Simulation summary

strontium bismuth telluride (Sr9Bi2Te6) in Cmc21, No. 36, neutral tellurium vacancy, at the Te-rich extreme by r²SCAN+rVV10 -> formation energy E_f 4.54 eV
intermetallic CaPt in Cmcm, No. 63 by r2SCAN -> magnetization M 0.00 μB per atom
gadolinium copper oxide (GdCu2O4) in C2/c, No. 15, (011) face by r2SCAN (remark: may be polar) -> surface formation energy 1.52 J/m^2
LaCuO2 in R-3m by optB86b-vdW -> density 5.40 g/cm3
BiZnHf2Ti3NbO16 in P-1 by r²SCAN+rVV10 -> V/N 11.3 A^3/atom
As4 C5 Ti7 in R-3m, No. 166 by r2SCAN -> V/N 14.2 A^3/atom
Al5 Be1 Cu5 Mg9 Te20 in I-4, No. 82 by HSE06 -> theoretical band-gap energy (incl. SOC) 2.40 eV
lithium platinum titanium oxide (Li2Pt2Ti2O9) in P-3c1, No. 165 by r2SCAN -> rigidity modulus 48 GPa, modulus of elasticity in tension 128 GPa
ordered Mg0.2Cd0.8Se in I-4, No. 82 by r²SCAN+rVV10 -> heat of formation -0.87 eV atom⁻¹
titanium tantalum gold nitride (Ti2TaAu2N2) in P63/mmc, No. 194, (0001) face by r2SCAN -> E_vac − EF 4.24 eV
Ba3BeO4 in R-3c by SCAN -> V/N 17.5 A^3/atom
intermetallic BaScPt3 in P-3m1, No. 164 by r²SCAN+rVV10 -> rigidity modulus 34 GPa, modulus of elasticity in tension 92 GPa